DFT results

According to MACE-MPA-0 (machine-learned potential), CuMg3O4 [R-3m, no. 166] has a V/N of 9.7 Å³ per atom.
According to HSE, VSnSe4 [C2/m] has a computed band gap of 0.00 eV.
At the LDA level, GaInAg4 [Cmcm, no. 63] (ε_biax = -1.5% in the (100) plane) shows a DOS within ~0.4 eV of EF of 0.235 states/eV per atom.
According to MACE-MPA-0 (machine-learned potential), SnHg3Se4 [I-42m] (+1% uniaxial strain along [100]) has an E_strain of 0.094 meV atom⁻¹ and a uniaxial stress (tension positive) of 0.102 GPa.
At the r²SCAN level, Ga4In3P3Sb4 [R3m, no. 160] (uniaxial [0001] strain of +2.25%) shows an average transverse strain of -0.469 %.
According to r²SCAN, GaAlAu2O4 [R-3m, no. 166] has a computed band gap of 0.54 eV.
According to r²SCAN, CuHfZr [I4mm, no. 107] has a formation energy of -0.15 eV atom⁻¹.
According to r²SCAN, V2NbTaC3 [R3m, no. 160] has a formation energy of -0.59 eV atom⁻¹.
According to Stillinger-Weber (force field), Cd4S2SeTe [I-42m, no. 121] has a vt (polycrystal) of 2.416 km s⁻¹ and a θD from elastic constants of 264.2 K.
According to PBEsol+SOC, Sc2Fe6N [P4/mmm, no. 123] has a DOS within ~0.2 eV of EF of 0.765 states/eV per atom, a largest atomic spin magnetic moment of 2.001 μ_B and a largest orbital moment magnitude on any atom of 0.062 μ_B.
According to r²SCAN, Mn2HfAs2 [I4/mmm, no. 139] (ε_biax = +0.5% in the (110) plane) has a lattice strain perpendicular to the (110) planes of -0.593 %.
At the r²SCAN-L level, LaGaPBi [C2221, no. 20] (remark: doubtful) shows a DOS within ~0.2 eV of EF of 0.038 states/eV per atom.